Calculated properties

[r2SCAN] TiZrS2Se2 [Pm, no. 6], two-dimensional structure, thickness of 2 layers (remark: doubtful): E_vac − E_VBM = 5.64 eV
[PBE] FeB-type TiSi, (010) slab, 3.6-Å-thick slab: density of states N(E) averaged over approximately EF ± 0.2 eV = 0.856 states/eV per atom
[LDA] ilmenite-type TiZnO3 [R-3, no. 148]: computed band gap = 3.00 eV [experimental value: band gap = 3.1 eV]
[PBE] corundum-type Ga2O3, (0001) slab, 6.8-Å-thick slab: computed band gap = 2.84 eV [experimental value: bulk Ga2O3 (α, corundum, R-3c): band gap = 5.1 eV]
[PBEsol] CdLi3 [Fm-3m, no. 225], (110) slab, 9.3-Å-thick slab: density of states N(E) averaged over approximately EF ± 0.2 eV = 0.563 states/eV per atom
[PBE] ordered InP0.5Sb0.5 [P3m1, no. 156], (11-20) slab, 8.9-Å-thick slab: E_surf = 0.30 J m⁻²
[PBE] alpha-cristobalite SiO2 [P41212], (001) surface, 7.1 Å film: E_surf = 1.88 J m⁻² [experimental value: SiO2 (phase not stated): mean surface energy = 0.3 J/m²]
[HSE06@PBE] Cd2MgSe3 [I-4m2], (100) surface, 8.6 Å film: E_vac − E_VBM = 6.47 eV